Computed values

formula  space group  method  remark  highest zone-center phonon [cm⁻¹]
GaTaO4 (gallium tantalate)  C2/m  HSE  without LO-TO splitting  949